Computed values

| Compound | Case | Theory | Remark | Reaction energy (from the separated reactants to the adsorbed products) [eV] |
|---|---|---|---|---|
| clean (110) facet of W | reaction [C4H9S]* + WCl5 → Cl* + [C4H9S]WCl4 at a full inhibitor layer of butanethiol (bound by BuSH → C4H9S* + ½ H2; 6.1 per nm²), simulation cell cross-section 1.48 nm² | rev-vdW-DF2//r2SCAN+rVV10 | not checked against measurements | 1.16 |